{"formula": "Al5InGa2Se8", "case": "sheet", "xc": "DFT-PBE", "remark": "doubtful", "electron affinity χ [eV]": 3.76}
{"formula": "MgCd2ZnS4", "sg": "Cm", "case": "(010) surface, 8.0 Å film", "xc": "PBEsol+D3", "electron affinity χ [eV]": 3.78}
{"formula": "trigonal CdMg₂O₃", "sg": "P3̄m1", "case": "(101̄0)-oriented surface, film thickness 10.8 Å", "xc": "PBE0", "electron affinity χ [eV]": 3.08}
{"formula": "monoclinic ZrHf₃S₅Se₃", "sg": "Pm", "case": "atomically thin sheet, 1-layer slab", "xc": "r2SCAN+D3(BJ)", "electron affinity χ [eV]": 5.16}
{"formula": "monoclinic BiSbSe₂Te", "sg": "C2/m", "case": "atomically thin sheet, thickness of 2 layers", "xc": "PBE+D3", "electron affinity χ [eV]": 4.51}
{"formula": "Si-I", "case": "(1 1 1)-oriented surface, H-terminated 15.7 Å slab", "xc": "DFT-PBEsol", "electron affinity χ [eV]": 3.92}
{"formula": "Y2ScGaN4", "sg": "R3m", "case": "(11-20) surface, 4.9 Å film", "xc": "DFT-r2SCAN", "electron affinity χ [eV]": 2.27}
{"formula": "monoclinic Ag₂Te", "case": "(0 0 1)-oriented surface, film thickness 7.7 Å", "xc": "r2SCAN+D3(BJ)", "electron affinity χ [eV]": 3.91}